{"compound": "Ca3Au2Zn4", "space_group": "#12", "method": "r2SCAN", "resistivity times mean free path along worst axis [×10⁻¹⁶ Ω m²]": 15.6}
{"compound": "Sc2ZrPd3", "space_group": "#123", "method": "r2SCAN", "resistivity times mean free path along worst axis [×10⁻¹⁶ Ω m²]": 14.8}
{"compound": "Ca2Ir2Sb", "space_group": "C2/c", "method": "r2SCAN", "resistivity times mean free path along worst axis [×10⁻¹⁶ Ω m²]": 62.8}
{"compound": "MgZr3Ti2", "space_group": "P4/mmm", "method": "r2SCAN", "resistivity times mean free path along worst axis [×10⁻¹⁶ Ω m²]": 27.5}
{"compound": "Nb12MoIn3", "space_group": "Pmmm", "method": "r2SCAN", "resistivity times mean free path along worst axis [×10⁻¹⁶ Ω m²]": 19.0}
{"compound": "CrZnAl2", "space_group": "#123", "method": "r2SCAN", "resistivity times mean free path along worst axis [×10⁻¹⁶ Ω m²]": 11.5, "spin polarisation of current [%]": 3}
{"compound": "Ti4ZnGaC2", "space_group": "#187", "method": "r2SCAN", "resistivity times mean free path along worst axis [×10⁻¹⁶ Ω m²]": 61.2}
{"compound": "ordered Y3Mg1.5Zn0.5", "space_group": "#11", "method": "r2SCAN", "resistivity times mean free path along worst axis [×10⁻¹⁶ Ω m²]": 54.5, "spin polarisation of current [%]": -11}
{"compound": "Sr2LaIrO6", "space_group": "#148", "method": "r2SCAN", "resistivity times mean free path along worst axis [×10⁻¹⁶ Ω m²]": 186, "spin polarisation of current [%]": -100}
{"compound": "Cr2CoIr5", "space_group": "#38", "method": "r2SCAN", "resistivity times mean free path along worst axis [×10⁻¹⁶ Ω m²]": 10.5, "spin polarisation of current [%]": 53}
{"compound": "ordered Cu2In0.5Ga0.5", "space_group": "#12", "method": "r2SCAN", "resistivity times mean free path along worst axis [×10⁻¹⁶ Ω m²]": 13.0}
{"compound": "Sc3Fe2Si4", "space_group": "#12", "method": "r2SCAN", "resistivity times mean free path along worst axis [×10⁻¹⁶ Ω m²]": 58.8}
{"compound": "Sr2Pd4InSi3", "space_group": "#115", "method": "r2SCAN", "resistivity times mean free path along worst axis [×10⁻¹⁶ Ω m²]": 24.7}
{"compound": "HgTl2S", "space_group": "#160", "method": "r2SCAN+rVV10", "resistivity times mean free path along worst axis [×10⁻¹⁶ Ω m²]": 148}
{"compound": "Ce4ThO9", "space_group": "#82", "method": "r2SCAN+U", "resistivity times mean free path along worst axis [×10⁻¹⁶ Ω m²]": 162, "spin polarisation of current [%]": 100}
{"compound": "Sc2NH2", "space_group": "#164", "method": "r2SCAN", "resistivity times mean free path along worst axis [×10⁻¹⁶ Ω m²]": 16.9}
{"compound": "Ce2Fe17N3", "space_group": "#166", "method": "r2SCAN", "resistivity times mean free path along worst axis [×10⁻¹⁶ Ω m²]": 37.6, "spin polarisation of current [%]": 62}
{"compound": "Sc3Mg2Ir", "space_group": "Cmmm", "method": "r2SCAN", "resistivity times mean free path along worst axis [×10⁻¹⁶ Ω m²]": 34.8}
{"compound": "ordered ScPd2Ge0.5Si0.5", "space_group": "#38", "method": "r2SCAN", "resistivity times mean free path along worst axis [×10⁻¹⁶ Ω m²]": 31.7}
{"compound": "Sr5Al2Si7", "space_group": "#12", "method": "r2SCAN", "resistivity times mean free path along worst axis [×10⁻¹⁶ Ω m²]": 87.4}
{"compound": "TiW3B4", "space_group": "#25", "method": "r2SCAN", "resistivity times mean free path along worst axis [×10⁻¹⁶ Ω m²]": 13.5}
{"compound": "Ca3Pd2Ga2", "space_group": "#57", "method": "r2SCAN", "resistivity times mean free path along worst axis [×10⁻¹⁶ Ω m²]": 64.6}
{"compound": "BaPd2Cu3", "space_group": "P6/mmm", "method": "r2SCAN", "resistivity times mean free path along worst axis [×10⁻¹⁶ Ω m²]": 16.5}
{"compound": "HgAs2", "space_group": "#12", "method": "r2SCAN+rVV10", "resistivity times mean free path along worst axis [×10⁻¹⁶ Ω m²]": 179}